Simulation summary

Formula & Space group & Case & Functional & Remark & Result \\
\hline
pristine CoSi$_{2}$(111) terminated by a complete Si–Co–Si triple layer & - & O atom (bonded to C; one of 5 alike) of intact adsorbed Mo(CO)6, adsorbed at an areal density of 0.91/nm² & PBEsol ΔSCF on r2SCAN+rVV10 geometries & its lab check passed, but had no case like this; at best metastable, as a reacted form is lower & O 1s core-electron binding energy (CEBE) from E$_{F}$ on a scale anchored to one measured line 533.29 eV \\
•Ge≡Ge3 defect near the Al$_{2}$O$_{3}$/Ge(001) interface & - & distance from interface 2 0.5 Å, within Ge, underside (001) face adjoining Al$_{2}$O$_{3}$ & DFT-HSE06 & one site in one model; shallow levels aren't counted & most stable defect charge state with the Fermi energy at the top of the germanium valence band 0.00 e; stable defect charge at the n-type limit of the Ge gap (E$_{F}$ = E$_{CBM}$) -1 e \\
GeF$_{4}$ (solid) & - & molecular crystal, space group I$\bar{4}$3m, Z = 1 in the primitive cell & rev-vdW-DF2 & - & density ρ 2.993 g/cm^3; lattice constant 5.484 Å; lowest optical phonon frequency ω$_{opt}$(Γ) 113 cm^-1 \\
free-standing ZrO$_{2}$ slab (parent phase: tetragonal P42/nmc, orientation: (101), cation layers: 5) & - & indices based on a 3.6 × 3.6 × 5.2 Å unit cell, Cl substituted for 1 O per 45 Å² on each face, 2 Cl per O removed & r2SCAN+rVV10 & the same calculation in HSE06 missed its lab check; the k-mesh can miss a band edge & ionisation energy I from bulk E$_{v}$ (mean of top and bottom faces) 8.69 eV \\
one Ni atom on free-standing monolayer 1H-WS2 with two neighbouring S vacancies in the upper face & - & - & rev-vdW-DF2 on r2SCAN+rVV10 geometries & the same calculation in r2SCAN+rVV10 missed its lab check & binding energy at the global-minimum site with respect to the free atom, positive if bound 4.47 eV; transition-state energy for penetration relative to the free atom -0.70 eV; ΔE at the most stable site, relative to an adatom on the defect-free sheet -1.31 eV; E$_{TS}$ for penetration vs. adatom on the pristine sheet 2.46 eV \\
HfO$_{4}$Zr & Cmmm & interstitial Cr, under the most favourable growth conditions for the dopant, Δμ_Cr = 0 eV relative to the elemental phase & r2SCAN with HSE06 band edges & a lower state may be missing; an unsure finite-size correction; not checked against measurements & ΔE$_{f}$(q = +5) with the Fermi energy at the VBM -9.99 eV; ΔE$_{f}$(q = +4) with the Fermi energy at the VBM -9.64 eV \\
GaInO$_{4}$Zn & P2/m & substitutional Si impurity at the Ga site next to a missing Zn atom, Ga and Zn ordered in rows, charge -1, C1 symmetry, local vibrational mode: the highest of 4, mainly a stretch of O-Si & DFT-r2SCAN & its lab check passed, but had no case like this & Δω$_{harm}$ (²⁸Si→³⁰Si at defect Si) -12.1 cm^-1; ¹⁶O → ¹⁸O isotope shift of the harmonic frequency for an O atom 1.62 Å from the defect Si atom -28.5 cm^-1 \\
formation of [Fe(C$_{2}$H$_{3}$N$_{3}$)(OH)(H$_{2}$O)$_{4}$]²⁺ from [Fe(H$_{2}$O)$_{6}$]³⁺ and C$_{2}$H$_{2}$N$_{3}$⁻ in aqueous solution with release of H$_{2}$O & - & ligand, in any protonation state: 1,2,3-triazole & LC-ωPBE-D3(BJ)/SMD//B3LYP-D4 with no outer waters & the same calculation in ωB97M-V/SMD missed its lab check; the method's mean absolute error on like measurements is 8.8 log units & decadic logarithm of the complexation constant at 25 °C 24.3 \\
gas-phase reaction SiH3(NsBu2) + HF → SiH3F + HNsBu2 & - & - & PBE0-D3(BJ) & - & size of the imaginary frequency along the reaction coordinate at the transition state 410 cm^-1; F···H separation in the TS structure for the bond undergoing scission 1.284 Å; Si···N separation in the TS structure for the bond undergoing scission 1.840 Å; transition-state N-H bond length (bond being formed) 1.153 Å; transition-state Si-F bond length (bond being formed) 2.322 Å \\
otherwise clean Si(001)-2×1, with one P atom just under the site & - & reaction GeH3* → GeH2* + H* (decomposition of an adsorbed fragment; the group's H moves to a surface Si atom that is three or more bonds from its site, and its Ge atom bonds to a surface Si atom that is two bonds from its site) at the two atoms of one dimer (Si-GeH3 and Si-H), 2.36 nm² cell & RPBE//r2SCAN+rVV10 & r2SCAN+rVV10 missed its lab check on barriers; a bare dimer is flat rather than buckled in some state; its electronic state is in doubt & activation energy 0.82 eV; barrier for the reverse reaction 1.61 eV \\
amorphous oxide with a metal composition of In:Ga:Zn = 5:1:3 & - & O atom (bonded to 2 In and 2 Zn; 3.19 Å from the defect) at an O vacancy holding two H (charge 0; as two H on metals; the missing O was bonded to 3 In and 1 Ga; nearest metals Ga at 1.9 Å, In at 2.3 Å, In at 2.3 Å, In at 2.4 Å and In at 3.5 Å) & DFT-r2SCAN & such values missed their lab check; a learned potential made the glass & ¹⁷O quadrupolar coupling constant C_Q -2.98 MHz; electric field gradient asymmetry parameter 0.15 \\
excess La atom in non-crystalline La$_{2}$O$_{3}$ & - & +3 charge state, average over supercells & PBEsol on r2SCAN geometries & not checked against measurements; a learned potential made the glass; a saddle is unconfirmed; may be too low, as a lower state was found; a lower path may be missing & E$_{m}$ for migration 10 Å away from the lowest-energy site 5.36 eV \\